dissociation of adsorbed CH3OH to adsorbed CH3 and OH on the Mo(110) surface with CH2CHCHCH2 preadsorbed at a coverage of 1.8 nm⁻², surface cell area 1.12 nm²
functional: rev-vdW-DF2
remark: this method missed its lab check on clean surfaces' barriers; the layer has a lower arrangement that the search missed; any barrier to entering the layer is left out
energy of the transition state relative to the gas-phase reactant: 0.27 eV

scission of Mo(CO)6* into Mo(CO)5* and CO* on Si-terminated MoSi2 (112) in its tetragonal form, precovered with 4.8 I atoms per nm², surface cell area 1.65 nm²
functional: RPBE//rev-vdW-DF2
energy of the transition state relative to the gas-phase reactant: 2.21 eV

the reaction CH3CH2OH* → CH2CH2OH* + H* on Ru(0001) precovered with 1.3 hfac per nm², 1.59 nm² cell, hfac: hexafluoroacetylacetonate
functional: optB88-vdW//rev-vdW-DF2
remark: the same calculation in rev-vdW-DF2 missed its lab check on clean surfaces' barriers; any barrier to entering the layer is left out
energy of the transition state relative to the gas-phase reactant: -0.59 eV

IrF6(ads) → IrF5(ads) + F(ads) on Si-terminated IrSi(011), axes b < a < c, at an Cl precoverage of 7.6 nm⁻², surface cell area 1.57 nm²
functional: rev-vdW-DF2
remark: this method missed its lab check on clean surfaces' barriers; the barrier may be too high, as the path starts above the reactants' lowest state; the layer rearranges into a higher form than its reference, and a lower one may exist; any barrier to entering the layer is left out; the saddle is mainly another motion than the bond's breaking
energy of the transition state relative to the gas-phase reactant: -2.07 eV

RhH(CO)4* dissociation to Rh(CO)4* + H* on NH/Rh(111) with 6.0 NH species/nm², surface cell area 1.01 nm²
functional: RPBE//rev-vdW-DF2
remark: the layer rearranges into a higher form than its reference, and a lower one may exist; the top lies below the separated reactants or products
energy of the transition state relative to the gas-phase reactant: -0.89 eV

surface reaction MoF6_ad → MoF5_ad + F_ad on Si-terminated Mo3Si(110) in the presence of 5.2 coadsorbed I per nm², surface cell area 1.35 nm²
functional: RPBE//rev-vdW-DF2
remark: any barrier to entering the layer is left out
energy of the transition state relative to the gas-phase reactant: -0.21 eV

Al(CH3)2Cl* dissociation to Al(CH3)2* + Cl* on the Al/Sc termination of Al3Sc(111), Cp-precovered at 3.0 nm⁻², surface cell area 2.03 nm²
functional: r²SCAN+rVV10//rev-vdW-DF2
remark: the same calculation in rev-vdW-DF2 missed its lab check on clean surfaces' barriers; the saddle has no imaginary mode on a rigid slab; the surface itself rearranges; may include a further rebuilding of the surface
energy of the transition state relative to the gas-phase reactant: -0.62 eV

reaction Ir(cod)(Cp)* → Ir(cod)* + (Cp)* on Ir(111) precovered with 5.6 CO per nm², 1.61 nm² cell, cod: 1,5-cyclooctadiene
functional: RPBE//rev-vdW-DF2
remark: the path may rise further; any barrier to entering the layer is left out; only an estimate, as no saddle converged
energy of the transition state relative to the gas-phase reactant: 1.64 eV

surface reaction HI(a) → H(a) + I(a) over Si-terminated TaSi2(10-12) precovered by I at 6.5 per nm², surface cell area 1.53 nm²
functional: r²SCAN+rVV10//rev-vdW-DF2
remark: the same calculation in rev-vdW-DF2 missed its lab check on clean surfaces' barriers; the barrier may be too high, as the path starts above the reactants' lowest state; the layer rearranges into a higher form than its reference, and a lower one may exist; the search may have missed a lower arrangement of the layer
energy of the transition state relative to the gas-phase reactant: 0.94 eV
energy of the transition state less that on the clean surface, both relative to the gas: 1.24 eV

the reaction NiCp(NO)* → Ni(NO)* + (Cp)* on Ni/Si-terminated NiSi(111) precovered with 5.2 CH3 per nm², 1.16 nm² cell
functional: RPBE//rev-vdW-DF2
remark: the layer rearranges into a higher form than its reference, and a lower one may exist; a lower path may have been missed
energy of the transition state relative to the gas-phase reactant: 2.99 eV

the reaction RuCl2(CO)3* → RuCl2(CO)2* + CO* on Al-terminated RuAl(100) precovered with 3.7 C2H5 per nm², 1.07 nm² cell
functional: rev-vdW-DF2
remark: this method missed its lab check on clean surfaces' barriers
energy of the transition state relative to the gas-phase reactant: -2.61 eV

the reaction NiCp(NO)* → Ni(cyclo[CCHCHCHCH])(NO)* + H* on Al/Ni-terminated NiAl(110) precovered with 4.3 C2H5 per nm², 0.94 nm² cell
functional: rev-vdW-DF2
remark: this method missed its lab check on clean surfaces' barriers; the barrier may be too high, as the path starts above the reactants' lowest state; the layer rearranges into a higher form than its reference, and a lower one may exist
energy of the transition state relative to the gas-phase reactant: 0.11 eV
energy of the transition state less that on the clean surface, both relative to the gas: 0.68 eV

reaction Pt(CH3)2(CO)2* → Pt(CH3)2(CO)* + CO* on Si-terminated PtSi(011) (axes b < a < c) precovered with 5.7 Cl per nm², surface cell area 1.58 nm²
functional: RPBE//rev-vdW-DF2
energy of the transition state relative to the gas-phase reactant: 1.90 eV

dissociation of adsorbed SiH2F2 into adsorbed SiH2F and F on Pt(111)
functional: rev-vdW-DF2
remark: this method missed its lab check; it probably has a faster way to split; only an estimate, as no saddle converged; a reactant or product has no intact minimum
energy of the transition state relative to the gas-phase reactant: 0.46 eV

reaction Cu(Me-amd)* → Cu* + Me-amd* on Al-terminated θ-CuAl2(001) precovered with 6.2 C2H5 per nm², 1.46 nm² cell, Me-amd: N,N'-dimethylacetamidinate
functional: RPBE//rev-vdW-DF2
remark: the layer has a lower arrangement that the search missed; the barrier may be far too high, as the path may not begin at the reactant's lowest pose; the saddle has no imaginary mode on a rigid slab; the surface itself rearranges
energy of the transition state relative to the gas-phase reactant: 0.62 eV

dissociation of adsorbed SiH2Cl2 into SiH2Cl* and Cl* on Si-terminated NiSi2(111) bearing 1.7 PF3 per nm², surface cell area 1.15 nm²
functional: rev-vdW-DF2
remark: this method missed its lab check on clean surfaces' barriers; any barrier to entering the layer is left out; only an estimate, as no saddle converged
energy of the transition state relative to the gas-phase reactant: 0.10 eV